Calculated properties

EAM (force field) predicts that Zr3CuAu5Al3 in Imm2, No. 44 (remark: without LO-TO splitting) has a top zone-centre optical mode of 210 1/cm.
Stillinger-Weber (force field) predicts that Cd3HgS2Se2 in R3m has an isotropic shear modulus μ (Hill approximation) of 31.90 GPa, a modulus of elasticity (Hill average) of 80.72 GPa, a C11 of 102.5 GPa, a C12 of 35.45 GPa, a C13 of 33.14 GPa and a C33 of 107.3 GPa.
r²SCAN gives Ta2NbW5 in P-4m2 a phonon contribution to the basal-plane electrical resistivity at room temperature of 4.509 μΩ-cm, a ρ_c (phonon-limited, 300 K) of 4.572 μΩ-cm, an electron-phonon coupling strength λ of 0.199 and a mean free path of electrons at room temperature of 20.47 nm.
LDA gives BaPt2Ni in R-3m, No. 166 a DOS near E_F (about ±0.2 eV) of 0.723 states/eV per atom and a ⟨v_F⟩ of 4.417 10⁵ m/s.
r²SCAN gives CoNi5 in P4/mmm (+1.6% uniaxial strain along [110], other dimensions held) a magnetization M of 0.9 μ_B/atom.
PBEsol predicts that Sc4AsP2Te in Cmmm has a lowest zone-centre optic mode frequency (negative when imaginary) of 106.0 1/cm.
HSE06 gives Cd2HgZnS4 in Amm2 a CBM effective mass of 0.15 m_0.
PBEsol+DMFT predicts that Ta3NbMo2 in P4/mmm, No. 123 has a calculated VBM–CBM gap of 0.0 eV.
PBEsol gives W3Mo in R-3m, No. 166 an average volume per atom of 16 Å3/atom.
PBEsol predicts that TaAu in Cmme (remark: without LO-TO splitting) has a top zone-centre optical mode of 185 1/cm.
PET-OMat-S (machine-learned potential) gives V2Pt in Fmmm, No. 69 a formation energy of -0.3 eV/atom.
PET-OMAD-S (machine-learned potential) gives Ca10CuAg in I4/mmm an isotropic shear modulus μ (Hill approximation) of 11.00 GPa, a modulus of elasticity (Hill average) of 28.23 GPa, a highest Γ-point phonon frequency of the simulation cell of 180.2 1/cm, an energy relative to the composition-weighted average of Ca5Ag and Ca5Cu in their P4/mmm forms of 1.861 meV per atom, a Hill-averaged Poisson ratio of 0.284 and a v_L (polycrystal) of 3.973 km s⁻¹.